Crystal; System; Functional; Remark; Average initial-state O 1s BE shift vs. the same atoms in the defect-free cell [eV]
amorphous GaZnO_x (Ga/Zn = 2/1); "12 O atoms (those within 4 Å of the defect) at an O vacancy (charge +2; the missing O was bonded to 2 Ga and 1 Zn; nearest metals Zn at 2.4 Å, Ga at 2.5 Å, Ga at 2.8 Å, Ga at 2.9 Å and Zn at 3.3 Å)"; DFT (r2SCAN); "not checked against measurements; a learned potential made the glass; without the cell's charged background, about 0.2 eV higher per unit of positive charge"; 0.08